First-principles data

A15 Mo3Al; PBE; average DOS within approximately ±0.2 eV of the Fermi level: 0.460 states/eV per atom
L12 scandium trialuminide; WC; average DOS within approximately ±0.2 eV of the Fermi level: 0.327 states/eV per atom; average electron speed at the Fermi level: 7.169 10⁵ m/s